Q: What does PBEsol on HSE06 geometries give for a vacancy–N defect pair (V_C–N_C) in 3C-SiC in No. 216 (3C polytype, charge 0, spin 1/2, about Cs symmetry, nucleus: Si with 4 C at 1.88 to 1.89 Å, 3.05 Å from the atom with the most spin, mean of 2 alike)?
A: The net unpaired spin inside the atomic Voronoi polyhedron is 0.010 electrons.

Q: What does DD-PBE0 on HSE06 geometries give for a H–vacancy defect pair (H_i–V_Si) in zincblende SiGe in No. 216 (an ordered alloy, charge -1, spin 1, about C3v symmetry, nucleus: Ge with 4 Si at 2.40 to 2.42 Å, 4.09 Å from the atom with the most spin, mean of 6 alike)?
A: The net unpaired spin inside the atomic Voronoi polyhedron is 0.031 electrons.

Q: What does PBEsol on HSE06 geometries give for a Si–Sb defect pair (Si_i–Sb_Si) in diamond cubic Si in No. 227 (charge 0, spin 1/2, about Cs symmetry, nucleus: Si with 4 Si at 2.30 to 2.36 Å, 3.69 Å from the atom with the most spin, mean of 2 alike)?
A: The net unpaired spin inside the atomic Voronoi polyhedron is 0.020 electrons.

Task: estimate the HSE06 hybrid DFT result for Al substituting for Hf in baddeleyite-type HfO2 (charge 0, spin 1/2, about C1 symmetry, nucleus: Hf with 7 O at 2.04 to 2.29 Å, 2.29 Å from the atom with the most spin) (remark: a lower, rearranged state exists).
Answer: net unpaired spin inside the atomic Voronoi polyhedron -0.011 electrons, atomic p spin population ρp (PAW sphere) -0.001 electrons and atomic d spin population ρd (PAW sphere) -0.010 electrons

Q: What does r²SCAN on HSE06 geometries give for Cu substituting for Si in sinoite (Si2N2O) (charge -1, spin 1, about C1 symmetry, nucleus: Cu with 1 O at 1.82 Å and 3 N at 1.87 to 1.91 Å, part of the defect and with the most spin)?
A: The net unpaired spin inside the atomic Voronoi polyhedron is 0.929 electrons.

Task: estimate the DD-PBE0 on HSE06 geometries result for C on Al's site in wurtzite AlN in P63mc (charge 0, spin 1/2, about Cs symmetry, nucleus: Al with 4 N at 1.87 to 1.94 Å, 2.76 Å from the atom with the most spin, mean of 2 alike).
Answer: net unpaired spin inside the atomic Voronoi polyhedron 0.011 electrons

Task: estimate the PBEsol on HSE06 geometries result for La on Hf's site in HfZrO4 in Pc (polar orthorhombic phase, Hf and Zr in alternate (001) planes, charge +2, spin 3/2, about C1 symmetry, nucleus: Hf with 7 O at 2.01 to 2.20 Å, 2.19 Å from the atom with the most spin) (remark: a lower, rearranged state exists; the defect's images may have set the spin's place).
Answer: net unpaired spin inside the atomic Voronoi polyhedron -0.015 electrons

Q: What does PBEsol on HSE06 geometries give for a H–C defect pair (H_i–C_Si) in alpha-quartz SiO2 in No. 154 (charge 0, spin 1/2, about C1 symmetry, nucleus: Si with 4 O at 1.60 to 1.65 Å, 2.67 Å from the atom with the most spin) (remark: this charge is never the stable one)?
A: The net unpaired spin inside the atomic Voronoi polyhedron is 0.005 electrons.

Task: estimate the PBEsol on HSE06 geometries result for the Sn vacancy in rutile SnO2 in No. 136 (charge -2, spin 1, about Ci symmetry, nucleus: Sn with 6 O at 2.06 to 2.08 Å, 3.57 Å from the atom with the most spin, mean of 2 alike) (remark: this charge is never the stable one).
Answer: net unpaired spin inside the atomic Voronoi polyhedron -0.001 electrons

Q: What does HSE06 hybrid DFT give for C on Al's site next to a vacancy of O in alpha-Al2O3 in R-3c (charge 0, spin 1/2, about C1 symmetry, nucleus: Al with 5 O at 1.85 to 2.00 Å and 1 C at 2.23 Å, 2.23 Å from the atom with the most spin) (remark: this charge is never the stable one)?
A: The net unpaired spin inside the atomic Voronoi polyhedron is 0.042 electrons, the spin-up minus spin-down s occupation in the atom's PAW sphere is 0.008 electrons, the atomic p spin population ρp (PAW sphere) is 0.014 electrons and the atomic d spin population ρd (PAW sphere) is 0.006 electrons.

Task: estimate the DD-PBE0 on HSE06 geometries result for Cu substituting for Ti in rutile (TiO2) (charge +2, spin 5/2, about C1 symmetry, nucleus: Ti with 6 O at 1.82 to 2.13 Å, 3.19 Å from the atom with the most spin) (remark: a lower, rearranged state exists).
Answer: net unpaired spin inside the atomic Voronoi polyhedron -0.037 electrons

Task: estimate the DD-PBE0 on HSE06 geometries result for an O–H defect pair (O_i–H_i) in monoclinic ZrO2 (charge 0, spin 1/2, about C1 symmetry, nucleus: Zr with 8 O at 2.10 to 2.40 Å, 2.21 Å from the atom with the most spin) (remark: this charge is never the stable one).
Answer: net unpaired spin inside the atomic Voronoi polyhedron -0.009 electrons